crystal & system & method & remark & result \\
\hline
non-crystalline Ga-Zn oxide of metal composition Ga:Zn = 2:1 & Ga atom (bonded to 5 O at 1.85 to 2.11 Å), sample 5, generated by quenching, no defect introduced & LAK on r2SCAN geometries & such values missed their lab check; a learned potential made the glass & nuclear quadrupole coupling constant C_Q of ⁷¹Ga -21.0 MHz \\
non-crystalline In-Ga oxide of metal composition In:Ga = 1:2 & Ga atom (bonded to 4 O at 1.81 to 1.90 Å) (the higher in coupling of 2 such), sample 6, generated by quenching, no defect introduced & LAK on r2SCAN geometries & such values missed their lab check; a learned potential made the glass & nuclear quadrupole coupling constant C_Q of ⁷¹Ga -15.0 MHz \\
amorphous In-Ga-Zn-O (In:Ga:Zn = 1:1:4) & Ga atom (bonded to 4 O; 2.89 Å from the defect) at interstitial H (charge +1; as a hydroxyl; nearest metals Zn at 2.4 Å, Zn at 2.4 Å, Zn at 2.5 Å, Zn at 2.7 Å and In at 2.7 Å) & HSE06 on r2SCAN geometries & such values missed their lab check; a learned potential made the glass & nuclear quadrupole coupling constant C_Q of ⁷¹Ga 13.1 MHz \\
amorphous Ga-Zn oxide (Ga:Zn = 1:1) & Ga atom (bonded to 4 O; 3.75 Å from the defect) at interstitial H (charge -1; as H on metal; nearest metals Zn at 1.6 Å, Zn at 2.2 Å, Zn at 2.4 Å, Zn at 2.8 Å and Ga at 2.8 Å) & LAK on r2SCAN geometries & such values missed their lab check; a learned potential made the glass; usually not the lowest form at this charge; includes a lasting rearrangement of the glass & nuclear quadrupole coupling constant C_Q of ⁷¹Ga -35.1 MHz \\
non-crystalline In-Ga oxide of metal composition In:Ga = 1:5 & Ga atom (bonded to 4 O at 1.81 to 1.93 Å), sample 3, generated by quenching, no defect introduced & LAK on r2SCAN geometries & such values missed their lab check; a learned potential made the glass & nuclear quadrupole coupling constant C_Q of ⁷¹Ga -23.7 MHz \\
amorphous In-Ga oxide (In:Ga = 2:1) & Ga atom (bonded to 4 O; 3.17 Å from the defect) at interstitial H (charge -1; as H on metal; nearest metals Ga at 1.6 Å, In at 2.5 Å, In at 2.8 Å, In at 3.0 Å and Ga at 3.2 Å) & LAK on r2SCAN geometries & such values missed their lab check; a learned potential made the glass; usually not the lowest form at this charge & nuclear quadrupole coupling constant C_Q of ⁷¹Ga 27.0 MHz \\
non-crystalline Ga-Zn oxide of metal composition Ga:Zn = 5:1 & Ga atom (bonded to 4 O at 1.82 to 1.88 Å), sample 4, generated by quenching, no defect introduced & r2SCAN with semicore states & such values missed their lab check; a learned potential made the glass & nuclear quadrupole coupling constant C_Q of ⁷¹Ga 14.9 MHz \\
amorphous In-Ga-Zn-O (In:Ga:Zn = 2:1:2) & Ga atom (bonded to 4 O; 3.57 Å from the defect) at an O vacancy holding one H (charge +1; as H on metal; the missing O was bonded to 2 In and 1 Zn; nearest metals In at 2.0 Å, Zn at 2.1 Å, In at 2.1 Å, Zn at 2.9 Å and Ga at 3.6 Å) & r²SCAN & such values missed their lab check; a learned potential made the glass & nuclear quadrupole coupling constant C_Q of ⁷¹Ga -18.2 MHz; quadrupole asymmetry parameter η 0.73 \\